Task: estimate the r²SCAN result for Ba2Sr(BO3)2 (C2/m).
Answer: average Ba Bader charge 1.61 e, average Sr Bader charge 1.62 e, average B Bader charge 2.39 e and average O Bader charge -1.60 e

Task: estimate the r²SCAN result for Zn2IrSc (I4/mmm, No. 139).
Answer: Drude plasma energy ħΩ_p 5.54 eV, root mean square (RMS) electron velocity on the Fermi surface 7.57 ×10⁵ m/s, product of electrical resistivity ρ and carrier mean free path λ 12.6 ×10⁻¹⁶ Ω m², smallest principal plasma frequency 4.60 eV, maximum Drude plasma frequency 5.95 eV and resistivity × MFP along the best axis 10.9 ×10⁻¹⁶ Ω m²

Task: estimate the r2SCAN+rVV10 result for Ba6TeSe4 (Cmcm, No. 63).
Answer: avg. Bader vol. (Ba) 31.7 Å3, avg. Bader vol. (Te) 59.3 Å3 and avg. Bader vol. (Se) 43.0 Å3

Task: estimate the r²SCAN result for ordered ZrIn0.8Al0.2 (P4/mmm, No. 123).
Answer: avg. Bader vol. (Zr) 18.3 Å3, avg. Bader vol. (In) 25.4 Å3 and avg. Bader vol. (Al) 21.1 Å3

Q: What does r²SCAN give for Na2SeO4 (Cmcm, No. 63)?
A: The electron effective mass along a is 0.52 m_0, the b-axis electron effective mass is 0.57 m_0 and the m_e* along c is 0.60 m_0.

Q: What does r²SCAN give for ScGd3O6 (Cmc21, No. 36)?
A: The B/G is 2.31, the longitudinal speed of sound is 5.55 km s⁻¹, the transverse sound velocity is 2.91 km s⁻¹, the average speed of sound is 3.25 km s⁻¹, the Debye temp. is 401 K and the minimum lattice thermal conductivity is 1.1 W/(m·K).

Q: What does r²SCAN give for Ir5Fe (Amm2, No. 38)?
A: The first-neighbor distance r(Fe–Ir) is 2.66 Å and the shortest Ir–Ir bond length is 2.67 Å.

Task: estimate the r²SCAN result for Au7Sn (C2/m).
Answer: interband imaginary permittivity ε″ at 3 eV 8.4 and interband imaginary permittivity ε″ at 5 eV 5.2